First-principles data

monoclinic HfO2 (P21/c), Ti on Hf's site next to interstitial N, net spin 0 μB at charge +1 and 1 μB at charge 0, in a metastable form at charge +1 by HISS (remark: a lower electronic state was found; one charge is never the lowest (negative U); such values missed their lab check) -> Franck–Condon relaxation energy in charge state +1 after a vertical transition from charge state 0 1.42 eV, S (q = +1, from the q = 0 geometry) 33, effective harmonic phonon energy of the q = +1 potential energy curve in the +1/0 configuration coordinate diagram 39 meV, Franck–Condon relaxation energy in charge state 0 after a vertical transition from charge state +1 1.40 eV, S (q = 0, from the q = +1 geometry) 34, effective harmonic phonon energy of the q = 0 potential energy curve in the +1/0 configuration coordinate diagram 36 meV
silicon, B substitutional complexed with an Al substitutional, total magnetization (μB): 1 for q = -1, 0 for q = -2 by HSE (remark: the pair isn't bound at some charges; from an extrapolated curve; such values missed their lab check) -> Franck–Condon relaxation energy in charge state -1 after a vertical transition from charge state -2 0.12 eV, S (q = -1, from the q = -2 geometry) 3.7
aluminum nitride, H interstitial complexed with a Ti dopant on an Al site, total magnetization (μB): 0 for q = 0, 1 for q = -1 by r²SCAN (remark: such values missed their lab check) -> Franck–Condon relaxation energy in charge state 0 after a vertical transition from charge state -1 0.72 eV, S (q = 0, from the q = -1 geometry) 8.4, effective harmonic phonon energy of the q = 0 potential energy curve in the 0/-1 configuration coordinate diagram 78 meV, Franck–Condon relaxation energy in charge state -1 after a vertical transition from charge state 0 0.71 eV, S (q = -1, from the q = 0 geometry) 8.6, effective harmonic phonon energy of the q = -1 potential energy curve in the 0/-1 configuration coordinate diagram 75 meV
ordered Hf0.5Zr0.5O2 (Pc, No. 7), O vacancy complexed with a Mg dopant on a Hf site, O site, 2 Hf + 1 Zr neighbours at a mean 2.11 Å, net moment 0 μB at charge +2 and 1 μB at charge +1 by HSE (remark: one charge is never the lowest (negative U); from an extrapolated curve; such values missed their lab check) -> Franck–Condon relaxation energy in charge state +2 after a vertical transition from charge state +1 2.79 eV, Franck–Condon relaxation energy in charge state +1 after a vertical transition from charge state +2 4.37 eV
α-alumina (R-3c, No. 167), H interstitial complexed with a Si dopant on an Al site, total magnetization (μB): 0 for q = +2, 1 for q = +1 by r²SCAN (remark: it has rearranged away from the named sites; one charge is never the lowest (negative U); the pair isn't bound at some charges; from an extrapolated curve; such values missed their lab check) -> Franck–Condon relaxation energy in charge state +1 after a vertical transition from charge state +2 4.19 eV
monoclinic zirconia (P21/c, No. 14), Ga dopant on a Zr site, total magnetization (μB): 3 for q = +2, 2 for q = +1 by HISS (remark: the same atoms are lower as another defect; such values missed their lab check) -> Franck–Condon relaxation energy in charge state +2 after a vertical transition from charge state +1 1.29 eV, S (q = +2, from the q = +1 geometry) 32, effective harmonic phonon energy of the q = +2 potential energy curve in the +2/+1 configuration coordinate diagram 36 meV, Franck–Condon relaxation energy in charge state +1 after a vertical transition from charge state +2 1.39 eV, S (q = +1, from the q = +2 geometry) 32, effective harmonic phonon energy of the q = +1 potential energy curve in the +2/+1 configuration coordinate diagram 38 meV
3C-silicon carbide (F-43m, No. 216), vanadium dopant on a Si site, total magnetization (μB): 1 for q = 0, 2 for q = -1 by HSE (remark: such values missed their lab check) -> Franck–Condon relaxation energy in charge state 0 after a vertical transition from charge state -1 0.37 eV, S (q = 0, from the q = -1 geometry) 4.2, effective harmonic phonon energy of the q = 0 potential energy curve in the 0/-1 configuration coordinate diagram 81 meV, Franck–Condon relaxation energy in charge state -1 after a vertical transition from charge state 0 0.36 eV, S (q = -1, from the q = 0 geometry) 4.2, effective harmonic phonon energy of the q = -1 potential energy curve in the 0/-1 configuration coordinate diagram 79 meV